Calculated properties

At the r2SCAN meta-GGA level, Zn substituting for Cu in Cu2SiS3 in Cmc21 (1 in 12) shows a calculated widest gap near the Fermi level of 0.623 eV and a calculated gap between filled and empty levels of 0.484 eV. Measurements on undoped Cu2SiS3 (phase not stated) find a band gap of 2.56 eV.
According to HSE06 hybrid DFT, Li substituting for Au in Ni2AuSn4 in R-3m (1 in 4) has a density of states within about 0.4 eV of the Fermi level of 0.294 states/eV per atom.
At the HSE06 hybrid DFT level, a (001) film of V2Cu3O8 (around 12 Å in thickness) (remark: doubtful) shows a magnetic moment of 0.1 μB per atom.
According to DFT (PBEsol), Hg3Zn3Cd2S2Te6 in C2, No. 5 has a volume of 29 Å³ per atom.
At the rSCAN level, the (100) surface of MgHg4SeTe4 in Imm2 (9.1 Å film) (remark: doubtful: it includes the strain energy of another functional's geometry) shows a surface energy of 0.2 J/m².
At the HSE03 level, InSbGeTe4 in R3m shows a calculated smallest direct gap of 0.895 eV.
According to revTPSS, Os4Mo4V5Ta3 in P-43m, No. 215 (remark: doubtful: it includes the strain energy of another functional's geometry) has an energy of mixing from Ta2MoOs and V2MoOs in the Fm-3m structure of 43.31 meV/atom.
At the PET-MAD-S 1.6 (machine-learned potential) level, CsMgInAs2 in C2/m shows a lowest optical phonon at the zone centre (negative if imaginary) of 37.86 cm⁻¹.
At the HSEsol level, Ba2CN2Br2(010) surface in C2/m, No. 12 (4.6 Å thick film) shows an electron affinity of 1.6 eV.
At the r2SCAN+SOC level, VNb2HfC4(100) surface in I4/mmm, No. 139 (6.6 Å thick film) shows a work function of 3.4 eV.
At the DFT (PBEsol) level, Na2CdBr3Cl in Amm2 shows a density of 3.666 g/cm³, a mean distance to the nearest neighbour of 2.743 Å, a lattice constant a of 4.043 Å, a lattice constant b of 11.39 Å, a lattice constant c of 8.526 Å and a mean distance from Br to its 4 nearest neighbours of 2.886 Å.
According to PET-OMat-S (machine-learned potential), Ag substituting for Rh in ScRh2Ni in P4/mmm (1 in 16) has a substitution energy of 0.7 eV.
At the HISS level, a neutral P-on-Pd antisite (4-fold site) in La2Pd3AuP4 in P-4m2 (40-atom cell) shows a density of states within about 0.4 eV of the Fermi level of 0.270 states/eV per atom.
At the WC level, a Pd-on-Ni substitution in Ni4Co4Fe in I4/mmm, No. 139 (1 out of 12) shows a density of states within about 0.4 eV of the Fermi level of 1.087 states/eV per atom, a spin polarisation near the Fermi level of -63.10 %, a net spin moment of the cell of 34.88 μB and a largest spin moment on one atom of 2.752 μB.
At the r2SCAN+D4 level, RaFAt in P4/nmm, No. 129 shows a calculated widest gap near the Fermi level of 3.881 eV and a calculated gap between filled and empty levels of 3.881 eV.
According to r2SCAN meta-GGA, Ru2WTa3(101) surface in P4/mmm, No. 123 (9.0 Å thick film) has a density of states within about 0.2 eV of the Fermi level of 0.766 states/eV per atom.
According to r2SCAN+D3(BJ), a sheet of Pt2Sn3S10 in C2/m, No. 12 (2 ML) has a mean distance to the nearest neighbour of 2.466 Å, a height between the outermost atoms of 8.876 Å and a mean spacing of the layers of 5.799 Å.
According to r2SCAN meta-GGA, a neutral La vacancy (14-fold site) in La5Ga2Sn in I4/mcm (32-atom cell, from the pure elements) has a formation energy of 1.6 eV.
At the WC level, HfSc2Mg(110) surface in P4/mmm, No. 123 (6.8 Å thick film) (remark: doubtful: it includes the strain energy of another functional's geometry) shows a surface energy of 1.4 J/m².
According to r2SCAN meta-GGA, InSc2N(10-10) surface in P6_3/mmc, No. 194 (11.2 Å thick film) has a surface energy of 1.7 J/m².
At the DFT (PBEsol) level, Ga4Pt4MgCaBa2 in C2/m, No. 12 shows a formation energy of -0.8 eV per atom.
According to DFT (PBEsol), K substituting for Ca in Ca2Nb2O7 in Fd-3m (1 in 8) has a substitution energy of 4.6 eV.
At the HSE06 hybrid DFT level, AgTeF6(001) surface in Fm-3m, No. 225 (8.6 Å thick film) shows a density of states within about 0.2 eV of the Fermi level of 0.285 states/eV per atom.
At the MACE-MPA-0 (machine-learned potential) level, VMoCr2N4(11-20) surface in P-6m2, No. 187 (4.1 Å thick film) shows a surface energy of 1.9 J/m².